First-principles data

r2SCAN meta-GGA predicts that CsBe4Sb3 (P4/mmm) has a volume of 23.6 Å³/atom.
r2SCAN meta-GGA predicts that beta-Mg2SiO4 ((001) in-plane biaxial strain of +2.4%) has a longest distance from Si to its first shell of neighbours of 1.720 Å and a strain normal to the (001) plane of -1.682 %.